Simulation summary

Calculations on NiGe (101) grown on rhombohedral InSe (0001) with r2SCAN+rVV10 yield a minimum atom–atom distance between film and substrate of 2.38 Å and an interface dipole barrier of -0.0447 eV.

With r2SCAN+rVV10, we obtain for cubic ZnS (110) grown on BaAu<sub>2</sub>O<sub>4</sub> (112) a minimum atom–atom distance between film and substrate of 1.64 Å.

With r2SCAN+rVV10, we obtain for Ag (100) grown on ThS<sub>2</sub> (100) a minimum atom–atom distance between film and substrate of 2.48 Å and an interface dipole barrier of -0.745 eV.

With r2SCAN+rVV10, we obtain for TiAl<sub>3</sub> (101) grown on SrSi<sub>6</sub>N<sub>8</sub> (100), fit 2 a minimum atom–atom distance between film and substrate of 1.86 Å and an interface dipole barrier of 0.0265 eV.

With r2SCAN+rVV10, we obtain for Ag (100) grown on AgIn<sub>5</sub>Se<sub>8</sub> (001) a minimum atom–atom distance between film and substrate of 2.73 Å and an interface dipole barrier of -0.358 eV.

With r2SCAN+rVV10, we obtain for A15 W (100) grown on AgYTe<sub>2</sub> (001) a minimum atom–atom distance between film and substrate of 2.71 Å and an interface dipole barrier of 0.933 eV.

With r2SCAN+rVV10, we obtain for FePt (100) grown on YNiBi (110) a minimum atom–atom distance between film and substrate of 2.55 Å and an interface dipole barrier of 1.25 eV.

With r2SCAN+rVV10, we obtain for Fe<sub>3</sub>Si (110) grown on GaAs (110) a minimum atom–atom distance between film and substrate of 2.37 Å and an interface dipole barrier of 0.684 eV.

Calculations on Pd<sub>5</sub>B<sub>2</sub> (100) grown on LiO (11-20) with r2SCAN+rVV10 yield a minimum atom–atom distance between film and substrate of 1.95 Å and an interface dipole barrier of 0.204 eV.

With r2SCAN+rVV10, we obtain for SrPd<sub>2</sub> (100) grown on Si (100) a minimum atom–atom distance between film and substrate of 2.34 Å and an interface dipole barrier of -0.972 eV.

With r2SCAN+rVV10, we obtain for CoSn<sub>2</sub> (101) grown on AlN (10-10), fit 3 a minimum atom–atom distance between film and substrate of 2.20 Å and an interface dipole barrier of 0.0397 eV.

With r2SCAN+rVV10, we obtain for Ta (100) grown on RuIn<sub>3</sub> (100) a minimum atom–atom distance between film and substrate of 2.65 Å and an interface dipole barrier of 0.0760 eV.

With r2SCAN+rVV10, we obtain for Li<sub>3</sub>As (0001) grown on Si (111) a minimum atom–atom distance between film and substrate of 2.44 Å.

With r2SCAN+rVV10, we obtain for Ag (100) grown on Na<sub>3</sub>OCl (100) a minimum atom–atom distance between film and substrate of 2.30 Å and an interface dipole barrier of 1.36 eV.

Calculations on Ag (100) grown on ScN (100) with r2SCAN+rVV10 yield a minimum atom–atom distance between film and substrate of 2.47 Å and an interface dipole barrier of 1.09 eV.

Calculations on Ti<sub>3</sub>AlN (110) grown on ZnWO<sub>4</sub> (110) with r2SCAN+rVV10 yield a minimum atom–atom distance between film and substrate of 1.98 Å and an interface dipole barrier of -2.25 eV.